Calculated properties

## AlCu3InO6 (R3m, No. 160)
SevenNet-l3i5 (machine-learned potential) results
remark: without LO-TO splitting
highest Γ-point phonon frequency: 567 cm⁻¹

## Ta2Nb2MoC5 (R-3m)
PET-MAD-S 1.6 (machine-learned potential) results
remark: without LO-TO splitting
highest Γ-point phonon frequency: 605 cm⁻¹

## ordered Hf0.5Ti0.5S2 (P-3m1, No. 164)
PET-MAD-S 1.6+D3(BJ) (machine-learned potential) results
remark: without LO-TO splitting
highest Γ-point phonon frequency: 375 cm⁻¹

## Al6As6BiGa (R3m, No. 160)
MACE-MPA-0 (machine-learned potential) results
remark: without LO-TO splitting
highest Γ-point phonon frequency: 360 cm⁻¹